Simulation summary

harmonic transition-state theory on r2SCAN+rVV10//rev-vdW-DF2 predicts that the reaction Ru(hfac)2(CO)2* + H* → Ru(hfac)(CO)2* + Hhfac* on Ru(0001) (Hhfac: hexafluoroacetylacetone (enol), hfac: hexafluoroacetylacetonate) (remark: the same calculation in rev-vdW-DF2 missed its lab check on barriers; only an estimate, as no saddle converged) has a log10 of the forward rate constant in s⁻¹ (200 °C, per site at unit coverages) of -6.6, a log10 of the forward rate constant in s⁻¹ (300 °C, per site at unit coverages) of -2.7, a log10 of the forward rate constant in s⁻¹ (400 °C, per site at unit coverages) of 0.1 and a log10 of the backward rate constant in s⁻¹ (300 °C, per site at unit coverages) of -13.0.
harmonic transition-state theory on rev-vdW-DF2 predicts that the NH$_2$* → NH* + H* step on the Ni-terminated δ-Ni$_2$Si(100) slab (axes b < a < c) (remark: this method missed its lab check on barriers) has a log10 of the forward rate constant in s⁻¹ (200 °C) of -1.6, a log10 of the forward rate constant in s⁻¹ (300 °C) of 1.0, a log10 of the forward rate constant in s⁻¹ (400 °C) of 2.8 and a log10 of the backward rate constant in s⁻¹ (300 °C, per site at unit coverages) of 5.1.
harmonic transition-state theory on rev-vdW-DF2 predicts that the surface reaction NH_ads + O_ads → OH_ads + N_ads on Mo(111) (remark: this method missed its lab check on barriers) has a log10 of the forward rate constant in s⁻¹ (200 °C, per site at unit coverages) of 7.9, a log10 of the forward rate constant in s⁻¹ (300 °C, per site at unit coverages) of 8.8, a log10 of the forward rate constant in s⁻¹ (400 °C, per site at unit coverages) of 9.4 and a log10 of the backward rate constant in s⁻¹ (300 °C, per site at unit coverages) of 10.6.
harmonic transition-state theory on optB88-vdW//rev-vdW-DF2 predicts that the reaction TiF4* + AlCl2* → AlCl2F* + TiF3* on Al-terminated Al3Ti(110) (remark: the same calculation in rev-vdW-DF2 missed its lab check on barriers) has a log10 of the forward rate constant in s⁻¹ (200 °C, per site at unit coverages) of 6.7, a log10 of the forward rate constant in s⁻¹ (300 °C, per site at unit coverages) of 7.7, a log10 of the forward rate constant in s⁻¹ (400 °C, per site at unit coverages) of 8.5 and a log10 of the backward rate constant in s⁻¹ (300 °C, per site at unit coverages) of 11.1.
harmonic transition-state theory on RPBE//rev-vdW-DF2 gives the reaction Al(CH3CH(CH2)CH3)2(N(CH3)2)* → Al(CH3CH(CH2)CH3)(N(CH3)2)* + CH3CH(CH2)CH3* on Al-terminated Al3Ta(110) (remark: the saddle is mainly another motion than the bond's breaking) a log10 of the forward rate constant in s⁻¹ (200 °C) of 13.0, a log10 of the forward rate constant in s⁻¹ (300 °C) of 13.1, a log10 of the forward rate constant in s⁻¹ (400 °C) of 13.1, a log10 of the backward rate constant in s⁻¹ (300 °C, per site at unit coverages) of 7.1 and a log10 of the reaction probability per collision from the gas (300 °C) of -5.7.
harmonic transition-state theory on RPBE//rev-vdW-DF2 predicts that the reaction CO$_2$(a) → CO(a) + O(a) on IrSi(011), Si termination, b < a < c axis convention has a log10 of the forward rate constant in s⁻¹ (200 °C) of 7.5, a log10 of the forward rate constant in s⁻¹ (300 °C) of 8.5, a log10 of the forward rate constant in s⁻¹ (400 °C) of 9.3, a log10 of the backward rate constant in s⁻¹ (300 °C, per site at unit coverages) of 11.3 and a log10 of the reaction probability per collision from the gas (300 °C) of -5.4.
harmonic transition-state theory on RPBE//rev-vdW-DF2 gives BHF(a) → BF(a) + H(a) on the Ir(111) facet (remark: the saddle is mainly another motion than the bond's breaking) a log10 of the forward rate constant in s⁻¹ (200 °C) of 11.5, a log10 of the forward rate constant in s⁻¹ (300 °C) of 11.6, a log10 of the forward rate constant in s⁻¹ (400 °C) of 11.7 and a log10 of the backward rate constant in s⁻¹ (300 °C, per site at unit coverages) of 0.2.
harmonic transition-state theory on optB88-vdW//rev-vdW-DF2 predicts that CH$_2$C* dissociation to CHC* and H* on C54-phase TiSi$_2$(131) with mixed Si/Ti termination (indexed with a < b < c) (remark: the same calculation in rev-vdW-DF2 missed its lab check on barriers) has a log10 of the forward rate constant in s⁻¹ (200 °C) of 2.9, a log10 of the forward rate constant in s⁻¹ (300 °C) of 4.8, a log10 of the forward rate constant in s⁻¹ (400 °C) of 6.1 and a log10 of the backward rate constant in s⁻¹ (300 °C, per site at unit coverages) of 7.9.
harmonic transition-state theory on rev-vdW-DF2 predicts that the reaction of adsorbed Al(CH$_3$) with adsorbed H to give adsorbed Al and adsorbed CH$_4$ on the Al/Co-terminated (110) surface of CoAl (remark: this method missed its lab check on barriers; a lower path, on which other bonds change too, may exist) has a log10 of the forward rate constant in s⁻¹ (200 °C, per site at unit coverages) of -9.5, a log10 of the forward rate constant in s⁻¹ (300 °C, per site at unit coverages) of -5.6, a log10 of the forward rate constant in s⁻¹ (400 °C, per site at unit coverages) of -3.0 and a log10 of the backward rate constant in s⁻¹ (300 °C, per site at unit coverages) of 2.5.
harmonic transition-state theory on optB88-vdW//rev-vdW-DF2 predicts that the reaction TaNBr3* + H* → TaNBr2* + HBr* on N-terminated ε-TaN(10-11) (remark: the same calculation in rev-vdW-DF2 missed its lab check on barriers; only an estimate, as no saddle converged) has a log10 of the forward rate constant in s⁻¹ (200 °C, per site at unit coverages) of -12.0, a log10 of the forward rate constant in s⁻¹ (300 °C, per site at unit coverages) of -7.5, a log10 of the forward rate constant in s⁻¹ (400 °C, per site at unit coverages) of -4.3 and a log10 of the backward rate constant in s⁻¹ (300 °C, per site at unit coverages) of 10.0.
harmonic transition-state theory on RPBE//rev-vdW-DF2 predicts that the reaction Hhfac* → hfac* + H* on Al-terminated θ-CuAl2(001) (Hhfac: hexafluoroacetylacetone (enol), hfac: hexafluoroacetylacetonate) has a log10 of the forward rate constant in s⁻¹ (200 °C) of 7.5, a log10 of the forward rate constant in s⁻¹ (300 °C) of 8.5, a log10 of the forward rate constant in s⁻¹ (400 °C) of 9.3 and a log10 of the reaction probability per collision from the gas (300 °C) of 0.0.
harmonic transition-state theory on RPBE//rev-vdW-DF2 gives H atom transfer from adsorbed SiHF to the Si-terminated CoSi$_2$(111) surface, leaving SiF* a log10 of the forward rate constant in s⁻¹ (200 °C) of 3.8, a log10 of the forward rate constant in s⁻¹ (300 °C) of 5.4, a log10 of the forward rate constant in s⁻¹ (400 °C) of 6.6 and a log10 of the backward rate constant in s⁻¹ (300 °C, per site at unit coverages) of 3.5.
harmonic transition-state theory on rev-vdW-DF2 gives SiH$_3$SiH(a) → SiH$_3$(a) + SiH(a), NiSi(111), Ni/Si termination (remark: this method missed its lab check on barriers; the surface itself rearranges) a log10 of the forward rate constant in s⁻¹ (200 °C) of 9.8, a log10 of the forward rate constant in s⁻¹ (300 °C) of 10.2, a log10 of the forward rate constant in s⁻¹ (400 °C) of 10.6 and a log10 of the backward rate constant in s⁻¹ (300 °C, per site at unit coverages) of 1.2.
harmonic transition-state theory on optB88-vdW//rev-vdW-DF2 predicts that the reaction BH2OC(CH3)(CHC(CH3)(O))* → acac* + BH2* on Ni(111) (acac: acetylacetonate) (remark: the same calculation in rev-vdW-DF2 missed its lab check on barriers) has a log10 of the forward rate constant in s⁻¹ (200 °C) of 5.2, a log10 of the forward rate constant in s⁻¹ (300 °C) of 6.6, a log10 of the forward rate constant in s⁻¹ (400 °C) of 7.7, a log10 of the backward rate constant in s⁻¹ (300 °C, per site at unit coverages) of 8.6 and a log10 of the reaction probability per collision from the gas (300 °C) of -0.5.
harmonic transition-state theory on rev-vdW-DF2 gives the elementary step MoO$_2$Cl$_2$(ads) + H(ads) → MoO$_2$Cl(ads) + HCl(ads) on the Si-terminated (110) surface of Mo$_5$Si$_3$ (remark: this method missed its lab check on barriers) a log10 of the forward rate constant in s⁻¹ (200 °C, per site at unit coverages) of -1.8, a log10 of the forward rate constant in s⁻¹ (300 °C, per site at unit coverages) of 1.2, a log10 of the forward rate constant in s⁻¹ (400 °C, per site at unit coverages) of 3.4 and a log10 of the backward rate constant in s⁻¹ (300 °C, per site at unit coverages) of 8.7.
harmonic transition-state theory on r2SCAN+rVV10//rev-vdW-DF2 predicts that the surface reaction Nb(cyclo[CCHCHCHCH])(ads) → Nb(ads) + cyclo[CCHCHCHCH](ads) on NbSi$_2$(10-12) (Si termination) (remark: the same calculation in rev-vdW-DF2 missed its lab check on barriers; the surface itself rearranges; a much lower path may exist; DFT didn't follow the whole path; the saddle is mainly another motion than the bond's breaking) has a log10 of the forward rate constant in s⁻¹ (200 °C) of -17.2, a log10 of the forward rate constant in s⁻¹ (300 °C) of -11.9, a log10 of the forward rate constant in s⁻¹ (400 °C) of -8.2 and a log10 of the backward rate constant in s⁻¹ (300 °C, per site at unit coverages) of -1.1.